Computed values

PbSnGe$_{2}$Si$_{8}$ (P1) was studied in HSE06, where its density equals 4.212 g/cm³, its mean distance to the nearest neighbour equals 2.399 Å, its lattice constant a equals 6.937 Å, its lattice constant b equals 6.949 Å, its lattice constant c equals 6.966 Å and its mean distance from Sn to its 4 nearest neighbours equals 2.591 Å.